First-principles data

DD-PBE0 on HSE06 geometries run on wurtzite AlN, Si–vacancy defect pair (SiAl–VN), charge -3, spin 1/2, about Cs symmetry, nucleus: Al with 4 N at 1.83 to 2.03 Å, 2.77 Å from the atom with the most spin (remark: the isotropic part lacks core polarization) finished: ²⁷Al Fermi contact coupling A_iso = -5.55 MHz, b(²⁷Al) = (A_∥ − A_iso)/2 = 0.17 MHz
DD-PBE0 on HSE06 geometries run on alpha-Al2O3 (space group R-3c), Si–O defect pair (Si(Al)–O(i)), charge 0, spin 1/2, about C1 symmetry, nucleus: Al with 7 O at 1.87 to 2.15 Å, 1.87 Å from the atom with the most spin (remark: this charge is never the stable one; the isotropic part lacks core polarization) finished: ²⁷Al Fermi contact coupling A_iso = -33.9 MHz, b(²⁷Al) = (A_∥ − A_iso)/2 = 0.89 MHz
hybrid DFT (HSE06) run on periclase (MgO), Al–H defect pair (Al(Mg)–H(i)), charge +1, spin 1/2, about Cs symmetry, nucleus: Al with 6 O at 1.89 to 1.99 Å, part of the defect, 3.5 Å from the atom with the most spin (remark: this charge is never the stable one; the isotropic part lacks core polarization) finished: ²⁷Al Fermi contact coupling A_iso = 8.93 MHz, b(²⁷Al) = (A_∥ − A_iso)/2 = 1.05 MHz